Calculated properties

SbY3O6 (R3, No. 146) was studied in GGA-PBEsol, where its mass per unit volume equals 5.567 g cm⁻³, its avg. NN distance r_NN equals 2.210 angstrom, its unit cell dimension a equals 5.840 angstrom, its cell length c equals 14.68 angstrom and its mean Y-site bond distance (CN = 6) equals 2.277 angstrom. Within r2SCAN+rVV10, Hf3ZrSe5Te3 (Pm, No. 6) (-1.5% isotropic strain within the (001) plane) is found to have a strain energy of 4.021 meV/atom and a mean in-plane stress σ_∥ (positive = tensile) of -1.550 GPa. Si3Ge5 (Cm, No. 8) (+0.5% isotropic strain within the (001) plane) was studied in Tersoff (force field), where its cell volume per atom equals 22 A^3/atom. Within GGA-PBE, Cs4PbCl6 (R-3c) (-2.4% biaxial strain in the (11-20) plane) is found to have a cell volume per atom of 39 A^3/atom. Within DFT-LDA, Ge2SbTe2I3 (Cmcm) (remark: doubtful: it includes the strain energy of another functional's geometry) is found to have a formation energy from the elements of -0.3 eV/atom. half-Heusler TiNiSi was studied in revPBE, where its formation energy from the elements equals -0.7 eV/atom. Within LAK, ZnSnN2 (P-6m2, No. 187) (remark: doubtful) is found to have a mean carrier speed at the Fermi energy of 2.905 10⁵ m/s. GaAlO3 (Cm, No. 8) was studied in GGA-PBEsol, where its cell volume per atom equals 10 A^3/atom. Within GGA-PBEsol, BaLaFe2O6 (R32, No. 155) is found to have a cell volume per atom of 12 A^3/atom. InAlZnO4 (R3m) was studied in GGA-PBEsol, where its hole effective mass (harmonic mean over directions) equals 2.255 mₑ. Within GGA-PBE, YSc2N3 (P2_1/m, No. 11) is found to have a mass per unit volume of 4.845 g cm⁻³, an avg. NN distance r_NN of 2.270 angstrom, a unit cell dimension a of 5.712 angstrom, a unit-cell parameter b of 3.290 angstrom, a cell length c of 8.054 angstrom and a conventional unit-cell parameter β of 90.00 deg. A freestanding sheet of W2SeTe3 was studied in GGA-PBE, where its unit cell dimension a equals 3.489 angstrom, its unit-cell parameter b equals 6.038 angstrom, its avg. NN distance r_NN equals 2.643 angstrom, its thickness excluding van der Waals radii equals 3.704 angstrom, its shortest Se nearest-neighbour distance equals 2.552 angstrom and its maximum first-shell Se–neighbour separation r_max equals 2.565 angstrom. 3R-InSe (uniaxially strained by -0.8% along [11-20]) was studied in PBE+D3(BJ), where its avg. transverse strain ε_T equals 0.216 %. Within PBE+D3(BJ), MoReSe4 (P-6m2) is found to have a cell volume per atom of 19 A^3/atom. Within PBE+D3, InGaS2 (P-6m2) is found to have a second-order elastic constant C13 of 13.27 GPa, a second-order elastic constant C33 of 46.21 GPa and a second-order elastic constant C44 of 13.18 GPa. Within r²SCAN, TiTa2V5C4 (P3m1, No. 156) is found to have an electronic DOS in a window of about ±0.4 eV centered on the Fermi energy of 0.538 states/eV per atom.